Simulation summary

- CoNiSi$_2$, film, in (010) orientation,, slab thickness of about 12 Å, indexed in the ordered cell, Co atoms nearest the surface replaced with Ru: DFT (r2SCAN) work function 4.17 eV
- monoclinic Ta$_5$NbN$_6$ (space group Pm), neutral N vacancy defect (site 6 of 6), supercell of 24 atoms: DFT (r2SCAN) mean outward shift of the defect site's first shell of neighbours -0.007 Å, largest shift of a host atom 0.084 Å